Computed values

Task: estimate the r2SCAN-D4//ωB97X-D3(BJ) result for the gas-phase dissociation BF3(NH3) → BF2(NH3) + F (remark: not checked against measurements).
Answer: bond dissociation energy at 0 K 7.18 eV

Task: estimate the PBEsol ΔSCF on r2SCAN+rVV10 geometries result for a Si atom (bonded to 3 H, and to 3 Cu of the surface) of intact adsorbed Si2H6 on bare Cu(111) (coverage 1.14 per nm²) (remark: its lab check passed, but had no case like this; partly dissociated, with a bond stretched by over 18%; at best metastable, as a reacted form is lower).
Answer: Si 2p3/2 XPS peak position on a Fermi-referenced binding-energy scale calibrated with one measured line 100.06 eV